Simulation summary

| Formula | Space group | Case | Method | Remark | Result |
|---|---|---|---|---|---|
| Ti4CrC2N3 | R3m, #160 | F-for-N substitution (site 1 of 3), 1-in-12 replacement | r2SCAN | - | cell length a 3.030 Å; c-axis length 36.67 Å; average bond length at the dopant site (6 nearest neighbors) 2.261 Å; volume change per atom 0.967 % |
| Al4NP2As | Cm | neutral P vacancy (site 2 of 2), 32-atom cell | LDA | doubtful: the moment doesn't fit the electron count, so bands are partly filled on this k-mesh | cell spin magnetic moment 0.668 μB; largest single-site spin moment (m_max) 0.160 μB |
| Cd2OS | I-42d | (110) surface, 3.9 Å film | HSE06 | - | IP 6.61 eV |
| BaTiO3 | C2/m, #12 | (001)-oriented surface, slab thickness = 12.1 Å | r2SCAN | - | IP 6.32 eV |
| Ca2YPt9 | C2/m, #12 | Sr-for-Ca substitution, 1-in-6 replacement | r2SCAN | - | cell length a 9.277 Å; length of lattice vector b 5.356 Å; c-axis length 9.413 Å; average bond length at the dopant site (16 nearest neighbors) 3.253 Å; volume change per atom 0.590 % |
| Zr3Co4Ge4 | Immm, #71 | - | PBEsol | - | K0 181 GPa |
| TaNb2WSe8 | Pmm2, #25 | neutral native Ta interstitial, 24-atom simulation cell, with respect to the elemental phases | r2SCAN+D3(BJ) | - | E_f -0.46 eV |
| CsKLiAlH6 | F-43m, #216 | - | r2SCAN | - | volume 13.5 A^3/atom |
| La2NiGaO6 | C2/m, #12 | - | PBEsol+DMFT | - | maximum PM-phase persistent d-shell moment 0.886 μB; largest instantaneous d-shell magnetic moment 1.385 μB |
| La6RuPt2Pd | R3, #146 | neutral interstitial H atom, 30 atoms/cell | optB88-vdW | - | density of states within about 0.4 eV of the Fermi energy 0.796 states/eV per atom |
| NbMnPt14 | P4/mmm, #123 | neutral Pt monovacancy (site 2 of 5), 32-atom simulation cell, with respect to the elemental phases | r2SCAN | - | E_f 0.88 eV |
| Hf3Zr2N4 | C2/m, #12 | (110)-oriented surface, slab thickness = 12.1 Å | r2SCAN | - | specific surface energy 2.64 J/m^2 |
| Pd | - | (311)-oriented surface, slab thickness = 3.5 Å | r2SCAN | - | mean NN distance 2.682 Å; film thickness (nucleus to nucleus) 2.229 Å; minimum nearest-neighbour distance 2.660 Å |
| ordered PbS0.25Se0.25Te0.5 | P2/m, #10 | - | HSE06 | - | computed width of the largest electronic gap close to EF 1.005 eV; computed gap between the highest occupied and lowest unoccupied levels 1.005 eV |
| Ga2NP | Pmc21, #26 | - | PET-OMAD-S (machine-learned potential) | - | ΔEf -0.35 eV per atom |
| TiPSe | - | (001) film, about 12 Å thick (on the ordered crystal's own axes), with Te for the outermost Se | LDA | - | density of states within about 0.2 eV of the Fermi energy 0.364 states/eV per atom |